DFT results

CdZn4Se4Te [R3m], (11-20) surface, 8.2 Å film / r2SCAN / electron affinity χ: 3.7 eV
KLiO [Cmce], (110) surface, slab thickness = 12.8 Å / PBEsol / electron affinity χ: 1.0 eV
AgCaLaSe3 [P2_1/m], (010) surface, slab thickness = 8.3 Å / LDA / electron affinity χ: 3.9 eV
GaIn2P2Sb [I-4m2], (100) surface, slab thickness = 4.2 Å / LDA / electron affinity χ: 4.3 eV